1. Cu2GaAlO4 in P-3m1: MACE-MPA-0 (machine-learned potential) Hill-averaged shear modulus GH 64.24 GPa, Hill-averaged Young's modulus 168.8 GPa, single-crystal elastic constant C11 232.9 GPa, single-crystal elastic constant C12 79.46 GPa, single-crystal elastic constant C13 86.83 GPa, single-crystal elastic constant C33 445.0 GPa
2. Al3PAs2 in Imm2: DFT (PBEsol) lattice constant a 3.969 Å, cell length b 11.91 Å, unit-cell edge length c 5.613 Å, volumetric mass density 3.277 g/cm3, average nearest-neighbor distance ⟨dNN⟩ 2.403 Å
3. Pt2Si3 in P63/mmc, -2.25% biaxial strain parallel to (0001), zero out-of-plane strain: MACE-MPA-0 (machine-learned potential) lowest zone-center optical phonon frequency (negative if imaginary) 47.41 cm⁻¹
4. CsBa2AsCl2 in P-6m2: MACE-MPA-0 (machine-learned potential) bulk modulus B 19 GPa
5. alpha-WO3 in P4/nmm: DFT (PBE) (remark: doubtful) minimum first-shell distance around W 1.751 Å
6. SrPbTi2O6 in Fm-3m: DFT (PBE) calculated smallest direct gap 1.974 eV
7. Al2NP in R3m: PBE+D3(BJ) volume 14.8 Å³ per atom
8. PtCuAl4 in Cmmm: PET-MAD-S 1.6 (machine-learned potential) (remark: without LO-TO splitting) highest optical phonon frequency at Γ 377 cm⁻¹
9. FeCo3Ni in R3m: PET-OMat-S (machine-learned potential) lowest zone-center optical phonon frequency (negative if imaginary) 75.47 cm⁻¹
10. NaBiF4 in R-3m: DFT (PBE) volume 15.5 Å³ per atom
11. Pb3Si4C5Ge2 in Cm: MACE-MPA-0 (machine-learned potential) (remark: without LO-TO splitting) highest optical phonon frequency at Γ 737 cm⁻¹
12. rock-salt ScN, biaxially strained by -1.5% in the (001) plane: DFT (PBE) strain energy 7.943 meV atom⁻¹, average in-plane stress (tensile positive) -7.304 GPa